Crystal & Symmetry & Functional & Volume [Å³/atom] \\
\hline
BaAuScTe3 & Pnma & r2SCAN+rVV10 & 30.4 \\
Mg4Rh7Ge6 & Im-3m & DFT-r2SCAN & 15.5 \\
Pb3Zn3V2PoO14 & P321 & DFT-r2SCAN & 14.7 \\
AgSb2Se4 & C2/m & r2SCAN+rVV10 & 25.7 \\
RbMgScBr6 & P-31c & r2SCAN+rVV10 & 34.0 \\
C15H13BrN2O & P21 & r2SCAN+rVV10 & 10.2 \\
La3IrPt2Zn3 & P-62m & DFT-r2SCAN & 21.6 \\
Sr4Pd2Zn & Cm & DFT-r2SCAN & 32.7 \\